Formula, Symmetry, Theory, Result, experimental value
cesium strontium bromide (Cs2Sr3Br8), C2/m, r2SCAN+rVV10 shifted to the HSE06 gap, static refractive index n(0) 1.62; high-frequency dielectric constant 2.64; index of refraction at 589 nm 1.65; birefringence Δn at long wavelengths 0.005; birefringence Δn at 589 nm 0.006; reciprocal dispersive power 37, -
Cs2Ca(CO3)2, R-3m, r2SCAN shifted to the HSE06 gap, static refractive index n(0) 1.63; high-frequency dielectric constant 2.67; index of refraction at 589 nm 1.65; birefringence Δn at long wavelengths 0.135; birefringence Δn at 589 nm 0.143; reciprocal dispersive power 62, -
Zn8TeSe7, F-43m, r2SCAN shifted to the HSE06 gap, static refractive index n(0) 2.50; high-frequency dielectric constant 6.27; index of refraction at 589 nm 2.74; direct absorption onset at α = 1 μm⁻¹ 2.16 eV; theoretical absorption onset energy minus bandgap 0.03 eV; direct absorption onset at α = 10 μm⁻¹ 3.64 eV, -
manganese tin sulfide (MnSnS4), P2/m, r2SCAN+rVV10 shifted to the HSE06 gap, static refractive index n(0) 3.36; high-frequency dielectric constant 11.3; index of refraction at 589 nm 4.05; birefringence Δn at long wavelengths 0.492; birefringence Δn at 589 nm 0.604; direct absorption onset at α = 1 μm⁻¹ 1.20 eV, -
TlAgTeO3, Iba2, r2SCAN+rVV10 shifted to the HSE06 gap, static refractive index n(0) 2.30; high-frequency dielectric constant 5.31; index of refraction at 589 nm 2.43; birefringence Δn at long wavelengths 0.048; birefringence Δn at 589 nm 0.062; reciprocal dispersive power 13, -
alpha-ZnP2O6, -, r2SCAN shifted to the HSE06 gap, static refractive index n(0) 1.64; high-frequency dielectric constant 2.69; index of refraction at 589 nm 1.65; birefringence Δn at long wavelengths 0.037; birefringence Δn at 589 nm 0.038; reciprocal dispersive power 83, ZnP2O6 (amorphous): refractive index = 1.526 (at 546.1 nm)
cesium germanide (CsGe), I41/acd, r2SCAN shifted to the HSE06 gap, static refractive index n(0) 2.78; high-frequency dielectric constant 7.72; index of refraction at 589 nm 3.63; birefringence Δn at long wavelengths 0.035; birefringence Δn at 589 nm 0.269; direct absorption onset at α = 1 μm⁻¹ 1.62 eV, -
Fr2RbTaPo4, I-42m, r2SCAN+rVV10 shifted to the HSE06 gap, static refractive index n(0) 2.40; high-frequency dielectric constant 5.74; index of refraction at 589 nm 2.90; birefringence Δn at long wavelengths 0.027; birefringence Δn at 589 nm 0.009; direct absorption onset at α = 1 μm⁻¹ 1.85 eV, -